First-principles data

r2SCAN predicts that a near-interface Ge dangling bond with three Ge back-bonds at HfO<sub>2</sub>/Ge(001) (0.6 Å into the Ge from interface 1, the upper (001) face of Ge against HfO2, total charge +1, reaction: Ge-H → bare Ge + H in a nearby bond) (remark: one path at one site in one model; an end point may not be fully relaxed; not checked against measurements) has a final-state energy vs. neutral passivated site plus a hole at E<sub>V</sub> of Ge of 1.68 eV.